harmonic transition-state theory on optB88-vdW//rev-vdW-DF2 run on HCHO(ad) → CH2(ad) + O(ad) on EtCp/Ir(111) (EtCp precoverage 1.9 × 10¹⁴ cm⁻²), periodic surface cell of 1.61 square nanometres (remark: the same calculation in rev-vdW-DF2 missed its lab check on clean surfaces' barriers; an adsorbed state may be short-lived) finished: log10 of the backward rate constant in s⁻¹ (300 °C, per site at unit coverages) = 3.2
harmonic transition-state theory on optB88-vdW//rev-vdW-DF2 run on reaction TiCp2* → Ti(cyclo[CCHCHCHCH])(Cp)* + H* on Si-terminated TiSi(210) (axes b < c < a) (remark: the same calculation in rev-vdW-DF2 missed its lab check on barriers; an adsorbate's ring lies on the surface, and has nearly left its metal) finished: log10 of the backward rate constant in s⁻¹ (300 °C, per site at unit coverages) = 6.5
harmonic transition-state theory on rev-vdW-DF2 run on decomposition of adsorbed CH3C to adsorbed CH3 and adsorbed atomic carbon on Si/Ti-terminated Ti5Si3(0001) (remark: this method missed its lab check on barriers; the program warned about an electronic state; an adsorbed atom has sunk below the surface; the barrier may be far too high, as the top wasn't joined to the reactant; no saddle, as the path falls straight to the products) finished: log10 of the backward rate constant in s⁻¹ (300 °C, per site at unit coverages) = -20.5
harmonic transition-state theory on RPBE//rev-vdW-DF2 run on SiH3CH3* dissociating into SiH2CH3* and H* on Ni/Si-terminated NiSi (111) precovered with 1.9 1-dimethylamino-2-propoxide per square nanometre, 1.54 nm² cell, dmap: 1-dimethylamino-2-propoxide (remark: the layer rearranges into a lower form than its reference; the layer has a lower arrangement that the search missed; the saddle has no imaginary mode on a rigid slab; the barrier may be too low, as DFT didn't follow the whole path) finished: log10 of the backward rate constant in s⁻¹ (300 °C, per site at unit coverages) = -1.0
harmonic transition-state theory on optB88-vdW//rev-vdW-DF2 run on Ta(NH)Cl4* → TaCl4* + NH* on the N-terminated ε-TaN(10-11) surface (remark: the same calculation in rev-vdW-DF2 missed its lab check on barriers; the saddle has no imaginary mode on a rigid slab; the barrier may be too low, as DFT didn't follow the whole path) finished: log10 of the backward rate constant in s⁻¹ (300 °C, per site at unit coverages) = -0.1
harmonic transition-state theory on r2SCAN+rVV10//rev-vdW-DF2 run on surface step SiH4* → SiH3* + H* on the Ni termination of δ-Ni2Si(100) (cell axes b < a < c) covered beforehand with 2.9 PF3 per nm², periodic surface cell of 1.05 square nanometres (remark: the same calculation in rev-vdW-DF2 missed its lab check on clean surfaces' barriers; the layer rearranges into a higher form than its reference, and a lower one may exist) finished: log10 of the backward rate constant in s⁻¹ (300 °C, per site at unit coverages) = 10.5
harmonic transition-state theory on RPBE//rev-vdW-DF2 run on reaction Hf(NH3)CpCl3* → Hf(NH3)CpCl2* + Cl* on Hf/N-terminated HfN(100) finished: log10 of the backward rate constant in s⁻¹ (300 °C, per site at unit coverages) = 9.8
harmonic transition-state theory on RPBE//rev-vdW-DF2 run on the reaction O3* → O2* + O* on Rh(211) precovered with 1.7 (MeCp) per nm², 1.78 nm² cell (remark: the layer rearranges into a lower form than its reference; it may split as it lands; the layer has a lower arrangement that the search missed; no saddle was found on the path) finished: log10 of the backward rate constant in s⁻¹ (300 °C, per site at unit coverages) = -10.0
harmonic transition-state theory on optB88-vdW//rev-vdW-DF2 run on SiH2I2* dissociation to SiHI2* + H* over Si-precovered, Si-terminated Mo3Si(110) (8.9 adatoms/nm²), periodic surface cell of 1.35 square nanometres (remark: the same calculation in rev-vdW-DF2 missed its lab check on clean surfaces' barriers; an adsorbed state may be short-lived; DFT didn't follow the whole path) finished: log10 of the backward rate constant in s⁻¹ (300 °C, per site at unit coverages) = 3.8
harmonic transition-state theory on r2SCAN+rVV10//rev-vdW-DF2 run on reaction NH* → H* + N* on Al/Co-terminated CoAl(110) precovered with 6.6 Al(CH3) per nm², periodic surface cell of 0.91 square nanometres (remark: the same calculation in rev-vdW-DF2 missed its lab check on clean surfaces' barriers; the barrier may be too high, as the path starts above the reactants' lowest state; the layer rearranges into a higher form than its reference, and a lower one may exist; the slab's lower magnetic state isn't used) finished: log10 of the backward rate constant in s⁻¹ (300 °C, per site at unit coverages) = -0.2
harmonic transition-state theory on RPBE//rev-vdW-DF2 run on the reaction Ni(CH2CHCH2)2* → Ni(CH2CHCH2)* + CH2CHCH2* on Si-terminated NiSi2(111) precovered with 15.6 Ni per nm², 1.15 nm² cell (remark: an earlier saddle may be higher) finished: log10 of the backward rate constant in s⁻¹ (300 °C, per site at unit coverages) = 9.4, log10 of the reaction probability per collision from the gas (300 °C) = 0.0
harmonic transition-state theory on optB88-vdW//rev-vdW-DF2 run on decomposition of surface-bound BH3 to surface-bound BH2 and H on Mo(321) with 10.8 coadsorbed F atoms per nm², periodic surface cell of 1.11 square nanometres (remark: the same calculation in rev-vdW-DF2 missed its lab check on clean surfaces' barriers) finished: log10 of the backward rate constant in s⁻¹ (300 °C, per site at unit coverages) = 11.2
harmonic transition-state theory on optB88-vdW//rev-vdW-DF2 run on hydrogen transfer to the surface (SiH4* → SiH3* + H*) on tetragonal WSi2(112) with Si termination and an initial Si adatom density of 7.2 nm⁻², periodic surface cell of 1.24 square nanometres (remark: the same calculation in rev-vdW-DF2 missed its lab check on clean surfaces' barriers; the surface itself rearranges; an adsorbed state may be short-lived) finished: log10 of the backward rate constant in s⁻¹ (300 °C, per site at unit coverages) = -0.7
harmonic transition-state theory on RPBE//rev-vdW-DF2 run on the reaction Ru(C6H6)* → Ru(cyclo[CCHCHCHCHCH])* + H* on Al/Ru-terminated RuAl(110) (remark: an adsorbate's ring lies on the surface, and has nearly left its metal) finished: log10 of the backward rate constant in s⁻¹ (300 °C, per site at unit coverages) = 4.2
harmonic transition-state theory on r2SCAN+rVV10//rev-vdW-DF2 run on reaction Ru(C6H6)* + O* → Ru(cyclo[CCHCHCHCHCH])* + OH* on Ru(10-15) (remark: the same calculation in rev-vdW-DF2 missed its lab check on barriers; an adsorbate's ring lies on the surface, and has nearly left its metal) finished: log10 of the backward rate constant in s⁻¹ (300 °C, per site at unit coverages) = 0.2
harmonic transition-state theory on RPBE//rev-vdW-DF2 run on the reaction Mo((CH3)3CNH)((CH3)3CN)N* + H* → Mo((CH3)3CN)N* + (CH3)3CNH2* on Mo/N-terminated β-Mo2N(001) (remark: the program warned about an electronic state; the barrier may be far too high, as the path may not begin at the reactant's lowest pose; only an estimate, as no saddle converged) finished: log10 of the backward rate constant in s⁻¹ (300 °C, per site at unit coverages) = 5.9
harmonic transition-state theory on rev-vdW-DF2 run on SiH2I2(a) → SiHI2(a) + H(a) on the Si-terminated (10-12) face of NbSi2 (remark: this method missed its lab check on barriers; the barrier may be far too high, as the top wasn't joined to the reactant; it probably has a faster way to split; no saddle, as the path falls straight to the products; further bonds break past the saddle) finished: log10 of the backward rate constant in s⁻¹ (300 °C, per site at unit coverages) = 7.7
harmonic transition-state theory on optB88-vdW//rev-vdW-DF2 run on decomposition of SiH3Cl* to SiH2Cl* + H* on Ru/Si-terminated RuSi(110) in the CsCl structure type, preloaded with 7.2 Cl/nm², periodic surface cell of 0.97 square nanometres (remark: the same calculation in rev-vdW-DF2 missed its lab check on clean surfaces' barriers; the surface itself rearranges; the layer rearranges into a higher form than its reference, and a lower one may exist) finished: log10 of the backward rate constant in s⁻¹ (300 °C, per site at unit coverages) = 10.0, log10 of the reaction probability per collision from the gas (300 °C, if the layer doesn't block it) = -0.2
harmonic transition-state theory on RPBE//rev-vdW-DF2 run on SiH2Cl2* → SiHCl2* + H* on the Si-terminated CoSi2(111) surface with 3.6 CO/nm² preadsorbed, periodic surface cell of 1.12 square nanometres finished: log10 of the backward rate constant in s⁻¹ (300 °C, per site at unit coverages) = 3.8, log10 of the reaction probability per collision from the gas (300 °C, if the layer doesn't block it) = -14.2
harmonic transition-state theory on RPBE//rev-vdW-DF2 run on Al(CH3CH(CH2)CH3)3* + ZrF4* → Al(CH3CH(CH2)CH3)3F* + ZrF3* on Al-terminated D0_23 ZrAl3(110) (remark: the path may rise further; only an estimate, as no saddle converged; a reactant or product has no intact minimum) finished: log10 of the backward rate constant in s⁻¹ (300 °C, per site at unit coverages) = 3.6